Simulation summary

HSE06 predicts that neutral Au on the S site (Au_S) in RbAuZnS₂ [No. 67] (30-atom host supercell, chemical potentials taken from the elemental phases) (remark: doubtful: it includes the strain energy of another functional's geometry) has a defect formation enthalpy ΔHf of 3.6 eV.
r2SCAN+rVV10 predicts that a (11-20)-oriented surface of LaPbSbO₆ [No. 149] (5.5 Å thin film) has an ionization potential (IP) of 7.1 eV.
PBEsol gives a (100)-oriented surface of Pd₈Te [No. 139] (8.3 Å thin film) an E_surf of 1.8 J m-2.
PBEsol predicts that a neutral Sb-on-Co antisite in Co4SnSb12 [Im-3] (34-atom cell, from the pure elements) (remark: doubtful) has a defect formation enthalpy ΔHf of 3.3 eV.
HSE06 predicts that the (110) surface of MgSc2Mn [P4/mmm] (8.9 Å film) (remark: doubtful) has a work function φ of 3.5 eV.
r2SCAN predicts that a neutral missing Se atom (v_Se) in BeCdSe₂ [No. 115] (32-atom host supercell, chemical potentials taken from the elemental phases) has a defect formation enthalpy ΔHf of 2.6 eV.
PET-OMat-S (machine-learned potential) gives Al₂SiS [No. 122] a Hill shear modulus of 35.63 GPa, a Hill Young's modulus EH of 90.31 GPa, an elastic constant C11 of 95.81 GPa, an elastic constant C12 of 51.96 GPa, an elastic constant C13 of 46.16 GPa and an elastic constant C33 of 102.5 GPa.
SevenNet-0 (machine-learned potential) gives a neutral Al vacancy (next to 1 As and 3 P) in Ga2AlP2As [P3m1] (36-atom cell, from the pure elements) a defect formation enthalpy ΔHf of 3.3 eV.
HSE06 gives Fr₂NiCl₆ [No. 225] (remark: doubtful) a hole conductivity effective mass (directional harmonic mean) of 3.667 m_e.
mBEEF predicts that a neutral missing Y atom (v_Y) (4-fold site) in Y₃Al₂ [No. 127] (aluminum-rich, 30 atoms/cell) (remark: doubtful: it includes the strain energy of another functional's geometry) has a defect formation enthalpy ΔHf of 1.5 eV.
rev-vdW-DF2 predicts that the neutral N interstitial (Nᵢ) in Ir₃B₂ [No. 43] (boron-rich, 30 atoms/cell) (remark: doubtful: it includes the strain energy of another functional's geometry) has a defect formation enthalpy ΔHf of 2.8 eV.
r2SCAN predicts that a neutral native Sn interstitial (Snᵢ) in Sn₂SiGeO₈ [No. 5] (24-atom host supercell, chemical potentials taken from the elemental phases) (remark: doubtful) has a defect formation enthalpy ΔHf of 1.2 eV.
LDA predicts that a (11-20)-oriented surface of LaCuS₂ [No. 156] (8.1 Å thin film) has an electron affinity (EA) of 2.7 eV.
r2SCAN gives SrPdAs [No. 63] a length of lattice vector a of 4.290 Å, a cell parameter along the b axis of 7.400 Å, a lattice parameter c of 8.968 Å, a theoretical density of 6.275 g cm⁻³, an average nearest-neighbor distance of 2.758 Å and a mean Sr–neighbor distance (12 nearest neighbors) of 3.337 Å.
MACE-MPA-0 (machine-learned potential) predicts that Ag₆Cu₃Al₂In [No. 12] has a cell volume per atom of 16 Å³ per atom.
PET-MAD-S 1.6 (machine-learned potential) gives a Cu atom occupying a Zn lattice site (Cu_Zn) in Ag₂ZnSnTe₄ [No. 121] (1-in-4 replacement) a ΔE_sub of 1.0 eV.